Simulation summary

Crystal  Symmetry  System  Theory  Remark  Result  experiment
(100) CsCoCl3·2H2O surface  Pcca  terminated by H over Cl, from the bulk band edges  r2SCAN+U  -  E_vac − E_CBM 3.28 eV  -
AgCuHgSiSe4  I-4  strontium atom occupying a silver lattice site (Sr_Ag)  DD-RSH-CAM  further charges may be stable  ε(+/0) − E_v 1.12 eV; E_c − ε(+/0) 0.00 eV  -
In3AsP2  Cc  missing arsenic atom (v_As)  r2SCAN+rVV10 with HSE06 band edges  further charges may be stable  spectral width of the emission at T = 300 K (h⁺ capture, initial q = -1) 0.27 eV  -
spinel manganese ferrite  Fd-3m  -  r2SCAN+U  -  total magnetic moment per atom 0.71 μB/atom  saturation moment per atom 0.714 μB (spinel)
rutile tin dioxide  -  antimony-zinc pair (Sb_Sn–Zn_Sn)  HSE06 hybrid DFT  -  binding energy of the complex (Sb_Sn (q = +1) + Zn_Sn (q = +1) -> (Sb_Sn–Zn_Sn) (q = +2), energy cost of separating the pair) -0.21 eV; binding energy of the complex (Sb_Sn (q = +1) + Zn_Sn (q = 0) -> (Sb_Sn–Zn_Sn) (q = +1), energy cost of separating the pair) 0.22 eV; binding energy of the complex (Sb_Sn (q = +1) + Zn_Sn (q = -1) -> (Sb_Sn–Zn_Sn) (q = 0), energy cost of separating the pair) 0.73 eV; binding energy of the complex (Sb_Sn (q = +1) + Zn_Sn (q = -2) -> (Sb_Sn–Zn_Sn) (q = -1), energy cost of separating the pair) 1.01 eV  -
zircon-type ZrSiO4  I4_1/amd  vacancy-mediated nitrogen diffusion on the oxygen sublattice, +1 charge state  r2SCAN meta-GGA  In r2SCAN a form with the empty site further from the guest, or the host further rearranged, lies up to 0.5 eV below the lowest compact form; The r2SCAN search in 96 sites also met a path whose top is at only about 1.8 eV  migration energy barrier along the [1 0 0] direction 2.08 eV; maximum saddle-point energy of jumps in which the solute moves 2.04 eV; migration barrier ΔE_m in all three dimensions (upper limit) 2.53 eV  -
(110) Mg4Te3S surface  Pmn2_1  terminated by Te over Mg and Te, from the bulk band edges  r2SCAN+rVV10  -  valence band maximum below the vacuum level 6.28 eV  -
(010) FePt5 surface  Cmmm  terminated by 2 Pt over FePt  r2SCAN meta-GGA  -  isotropic part of the surface stress tensor (positive for tension) 2.5 N/m  -
(001) CaAu2 surface  Imma  terminated by Ca over 2 Au  r2SCAN meta-GGA  -  workfunction 2.84 eV  -
RbYS2  R-3m  (10-14) surface, ending in S over RbY  r2SCAN+rVV10  -  S surface-atom displacement along the outward normal, referenced to the slab center -0.01 Å  -
SrBi6O4(PO4)4  P-1  interstitial hydrogen atom (H_i), under the most favorable growth conditions for the defect  r2SCAN with HSE06 band edges  -  defect formation energy with E_F halfway between the VBM and CBM 0.76 eV  -
antifluorite sodium sulfide  -  missing sulfur atom (v_S)  r2SCAN with HSE06 band edges  further charges may be stable  E_ZPL (electron capture, initial charge +2) 2.06 eV; relaxation energy E_rel (electron capture, initial charge +2) 0.74 eV; average phonon energy for electron capture in charge state +2 22 meV; Huang–Rhys factor (lower bound) for electron capture in the +2 charge state 34.3; classical NMP barrier (e⁻ capture, initial charge state +2) 0.59 eV; PL peak position for radiative electron capture by the +2 charge state 1.32 eV  -
GaAlP2  R3m  missing gallium atom (v_Ga)  r2SCAN with HSE06 band edges  further charges may be stable  ε(3+/2+) − E_v 0.10 eV; E_c − ε(3+/2+) 2.16 eV; ε(2+/+) − E_v 0.34 eV; E_c − ε(2+/+) 1.92 eV; ε(+/-) − E_v 1.06 eV; E_c − ε(+/-) 1.20 eV  -
Nb7Se12  C2/m  -  r2SCAN+rVV10  -  total magnetic moment per atom 0.00 μB/atom  -
SrTiO3 (strontium titanate)  P4mm  strontium antisite on the titanium site (Sr_Ti), under the most favorable growth conditions for the defect  r2SCAN with HSE06 band edges  further charges may be stable; By its imaginary polar vibration the perfect crystal would distort at 0 K, and these numbers are for the undistorted form  defect formation energy of the -1 charge state for E_F at the valence band edge 6.08 eV; defect formation energy of the -2 charge state for E_F at the valence band edge 6.70 eV  -
beta-MnTe2O5  -  -  r2SCAN+U  -  E_f -1.43 eV atom⁻¹  -
cubic hafnium(IV) nitride  I-43d  phosphorus atom occupying a nitrogen lattice site (P_N)  HSE06 hybrid DFT  -  ε(2+/0) − E_v 0.55 eV; E_c − ε(2+/0) 1.39 eV  -
Sb2(SO4)3 (antimony sulfate)  P2_1/c  carbon atom occupying an oxygen lattice site (C_O), Wyckoff position 4e at (0.16, 0.56, 0.4)  HSE06 hybrid DFT  -  ε(2+/0) − E_v 2.56 eV; E_c − ε(2+/0) 3.02 eV; ε(0/2-) − E_v 2.88 eV; E_c − ε(0/2-) 2.70 eV  -
(10-1) CaY2Se2S2 surface  P2/m  terminated by a half layer of YS2 over Se, from the bulk band edges  r2SCAN+rVV10  -  E_vac − E_CBM 4.39 eV  -
CdBeSe2  Pna2_1  missing beryllium atom (v_Be), under the most favorable growth conditions for the defect  r2SCAN with HSE06 band edges  further charges may be stable  defect formation energy of the 0 charge state for E_F at the valence band edge 1.79 eV; defect formation energy of the -1 charge state for E_F at the valence band edge 2.46 eV; defect formation energy of the -2 charge state for E_F at the valence band edge 3.70 eV  -
CsSCN (cesium thiocyanate)  Pnma  chlorine atom occupying a sulfur lattice site (Cl_S)  r2SCAN+rVV10 with HSE06 band edges  -  ε(+/-) − E_v 1.62 eV; E_c − ε(+/-) 3.83 eV  -
SrSnO3 (strontium stannate)  Cmcm  missing tin atom (v_Sn)  r2SCAN with HSE06 band edges  -  ε(2+/+) − E_v 1.22 eV; E_c − ε(2+/+) 2.91 eV; ε(+/0) − E_v 1.36 eV; E_c − ε(+/0) 2.77 eV; ε(0/-) − E_v 1.90 eV; E_c − ε(0/-) 2.23 eV  -
AlTaO4 (aluminum tantalate)  C2/m  cobalt atom occupying a tantalum lattice site (Co_Ta), under the most favorable growth conditions for the defect  r2SCAN with HSE06 band edges  -  defect formation energy with E_F halfway between the VBM and CBM 2.18 eV  -
alpha-TeO2  P41212  interstitial Li, in the growth that favours it most  r2SCAN with HSE06 band edges  -  defect formation energy with E_F halfway between the VBM and CBM 0.95 eV  -
(10-12) Sr3MnSn2O9 surface  P-3m1  terminated by a half layer of O over Sr3MnSn2O3  r2SCAN+U  -  occupied surface-state energy relative to the VBM 0.25 eV; isotropic part of the surface stress tensor (positive for tension) 0.7 N/m  -
nowackiite (Cu6Zn3As4S12)  -  (11-20) surface, terminated by CuS over ZnS, from the bulk band edges  HSE06 hybrid DFT  -  E_vac − E_CBM 3.61 eV  -
Ca2SnO4  Imma  Sn vacancy  r2SCAN with HSE06 band edges  further charges may be stable  number of unpaired electrons per defect of charge +2 0.00; number of unpaired electrons per defect of charge +1 1; number of unpaired electrons per defect of charge 0 0.00; number of unpaired electrons per defect of charge -1 1; number of unpaired electrons per defect of charge -2 2; number of unpaired electrons per defect of charge -3 1  -
Al4CO4 (aluminum tetraoxycarbide)  Cmc2_1  missing aluminum atom (v_Al), site multiplicity 8, Wyckoff letter b, coordinates 0.23, 0.34, 0.79  r2SCAN with HSE06 band edges  further charges may be stable  number of unpaired electrons per defect of charge +3 0.00; number of unpaired electrons per defect of charge +2 1; number of unpaired electrons per defect of charge +1 0.00; number of unpaired electrons per defect of charge -2 1  -
Nd2Ti2O5S2  I4/mmm  sulfur antisite on the oxygen site (S_O), Wyck. 2a, frac. coords. 0 0 0  HSE06 hybrid DFT  4f levels left out  ε(2+/0) − E_v 0.20 eV; E_c − ε(2+/0) 1.83 eV  -
YScO3 (yttrium scandate)  Ibca  missing yttrium atom (v_Y), Wyckoff 8d, x = 0.25, y = 0.03, z = 0  HSE06 hybrid DFT  further charges may be stable  ε(2+/+) − E_v 0.87 eV; E_c − ε(2+/+) 4.77 eV; ε(+/0) − E_v 1.16 eV; E_c − ε(+/0) 4.48 eV; ε(0/-) − E_v 1.80 eV; E_c − ε(0/-) 3.84 eV  -
(10-2) NdNiB5O10 surface  P2_1/c  terminated by O over Nd, from the bulk band edges  HSE06 hybrid DFT  4f levels left out  E_vac − E_CBM 1.59 eV  -
Y3CuGeSe7  P6_3  missing germanium atom (v_Ge)  HSE06 hybrid DFT  -  ε(2-/4-) − E_v 1.50 eV; E_c − ε(2-/4-) 0.56 eV  -